Calculated properties

r²SCAN gives a Si dangling bond (backed by two N and one O) near the interface of Si4O5N2 on Si(001) (1.9 Å into the amorphous Si4O5N2 from interface 1, total charge 0, reaction: Si• + H2O → Si-OH + H) (remark: one path at one site in one model; an end point may not be fully relaxed; more than one step, with one saddle converged; the path dips below its start; not checked against measurements) a forward energy barrier of 0.55 eV.
HSE06 predicts that substitutional fluorine (FC) in C (Fd-3m) (charge 0, spin 3/2, about C3v symmetry, nucleus: C with 4 C at 1.48 to 1.56 Å, 1.48 Å from the atom with the most spin, mean of 6 alike) (remark: a state with opposed spins is lower; not HSE06's ground state) has an A(¹³C) principal value (smallest in magnitude) of -8.86 MHz, an intermediate-magnitude principal value of the ¹³C hyperfine tensor of -10.0 MHz, a largest-magnitude principal value of the ¹³C hyperfine tensor of -10.7 MHz and a core spin-polarisation contribution to the ¹³C Fermi contact term of 1.17 MHz.